Calculated properties

corundum (Al2O3), substitutional Ge on the Al site neighboring an O vacancy (Ge_Al–V_O), net spin 1 μB at charge +2 and 0 μB at charge +1 by DD-r²SCAN (remark: one charge is never the lowest (negative U); such values missed their lab check) → photon energy of vertical emission on electron capture at charge +2, if radiative 4.82 eV, Franck-Condon photoionization energy for electron release from charge +1 8.77 eV, vertical optical emission energy, defect to valence band, charge +1 before capture 1.37 eV, vertical absorption energy for exciting a valence band electron to the defect at charge +2 5.33 eV
monoclinic HfO2 (space group P21/c), N on O's site next to N on O's site, on the O site with 3 Hf neighbours at a mean 2.08 Å and the O site with 3 Hf neighbours at a mean 2.08 Å, net spin 2 μB at charge +2 and 1 μB at charge +1 by r²SCAN (remark: the spin is unsure; the host also self-traps holes; such energies were too low in their lab check) → vertical optical emission energy, defect to valence band, charge +1 before capture 0.62 eV, vertical absorption energy for exciting a valence band electron to the defect at charge +2 2.94 eV
quartz (SiO2) (space group P3_221, trigonal), B in an interstitial position (B_i), net spin 1 μB at charge +2 and 0 μB at charge +1, in a metastable form at charge +1 by r²SCAN (remark: one charge is never the lowest (negative U); such energies were too low in their lab check) → photon energy of vertical emission on electron capture at charge +2, if radiative 1.45 eV, vertical absorption energy for exciting a valence band electron to the defect at charge +2 5.15 eV